When CdSnO₃ in R32, no. 155 is calculated with PBEsol (remark: doubtful: it includes the strain energy of another functional's geometry), the formation energy is -1.51 eV per atom.
We ran SevenNet-0+D3(BJ) (machine-learned potential) on ZnSnO₂ in I4mm, no. 107 and found that its formation energy is -1.29 eV per atom.
When Al₂CS in R3m, no. 160 is calculated with PBE+D3 (remark: doubtful: it includes the strain energy of another functional's geometry), the formation energy is -0.52 eV per atom.
We ran PBEsol on NaLaZr₂O₆ in Fm3̄m, no. 225 and found that its formation energy is -3.11 eV per atom.
When ordered RuGe₀.₂₅Si₀.₇₅ in P2₁, no. 4 is calculated with AM05 (remark: doubtful: it includes the strain energy of another functional's geometry), the formation energy is -0.61 eV per atom.
We ran WC on PbTi₂GeO₆ in P4mm, no. 99 and found that its formation energy is -2.31 eV per atom.
When Cd₃InScO₆ in R3m, no. 160 is calculated with r2SCAN (remark: doubtful: it includes the strain energy of another functional's geometry), the formation energy is -1.87 eV per atom.
When Hf₄Mo₃C₃N₄ in I4mm, no. 107 is calculated with PET-OMat-S (machine-learned potential), the formation energy is -0.81 eV per atom.
When ScGe₂GaTe₅ in P3m1, no. 156 is calculated with rVV10, the formation energy is -0.40 eV per atom.
We ran SevenNet-l3i5 (machine-learned potential) on Mn₂BiAs in P6̄m2, no. 187 and found that its formation energy is -0.01 eV per atom.
We ran r2SCAN on CuSnO2 in P4mm (remark: doubtful: it includes the strain energy of another functional's geometry) and found that its formation energy is -0.95 eV per atom.
When Sn4SSe2Te in Pm is calculated with LDA (remark: doubtful: it includes the strain energy of another functional's geometry), the formation energy is -0.38 eV per atom.
When CoAlNi in P3m1 is calculated with vdW-DF-cx, the formation energy is -0.14 eV per atom.
We ran SevenNet-0 (machine-learned potential) on Nb₂GeO₆ in P3̄m1, no. 164 and found that its formation energy is -2.07 eV per atom.
We ran r2SCAN on BiTaO₄ in Cmmm, no. 65 and found that its formation energy is -2.23 eV per atom.
We ran r2SCAN on InBPAs in P3m1, no. 156 (remark: doubtful: it includes the strain energy of another functional's geometry) and found that its formation energy is 0.10 eV per atom.
When La5N4P in C2/m is calculated with PBE+D3, the formation energy is -1.34 eV per atom.
When TiAg₃ in Pm3̄m, no. 221 is calculated with PBE, the formation energy is 0.19 eV per atom.
When pyrochlore Cd₂Os₂O₇ is calculated with r2SCAN (remark: doubtful: it includes the strain energy of another functional's geometry), the formation energy is -1.17 eV per atom.
We ran PET-OMat-S (machine-learned potential) on Hf₂TiNiSi₈ in Pm, no. 6 and found that its formation energy is -0.38 eV per atom.
We ran PBE on RuO₂ in Fm3̄m, no. 225 (remark: doubtful: it includes the strain energy of another functional's geometry) and found that its formation energy is -0.81 eV per atom. As measured, RuO2 (tetragonal, P42/mnm) has a formation enthalpy of -1.06 eV/atom (298 K).
We ran MACE-MPA-0 (machine-learned potential) on ordered In₀.₅Ga₀.₅AlS₃ in Cm, no. 8 and found that its formation energy is -0.80 eV per atom.
We ran optB88-vdW on PbSiC₂ in P4̄m2, no. 115 and found that its formation energy is 0.72 eV per atom.
We ran PBE on PtAg₃ in Pm3̄m, no. 221 and found that its formation energy is 0.01 eV per atom.
When ordered ZnS₀.₆Se₀.₂Te₀.₂ in C222₁, no. 20 is calculated with PET-OMAD-S (machine-learned potential), the formation energy is -0.68 eV per atom.
We ran PBEsol on In₆P₂As₃Sb in P3m1, no. 156 and found that its formation energy is -0.04 eV per atom.
We ran PBE on Ta₃W₃C₅ in Cm, no. 8 (remark: doubtful: it includes the strain energy of another functional's geometry) and found that its formation energy is -0.26 eV per atom.
We ran PBE+D3(BJ) on ScVTe₄ in P6̄m2, no. 187 and found that its formation energy is -0.52 eV per atom.
When CoPtSi4 in P4/mmm is calculated with PBEsol, the formation energy is -0.54 eV per atom.
When Ag₂NiSn in P4/nmm, no. 129 is calculated with PBEsol, the formation energy is -0.06 eV per atom.
When AgAlZr₂O₆ in P4/mmm, no. 123 is calculated with PBE, the formation energy is -2.02 eV per atom.
We ran PBEsol on CoRhAl₂ in P4/mmm, no. 123 and found that its formation energy is -0.85 eV per atom.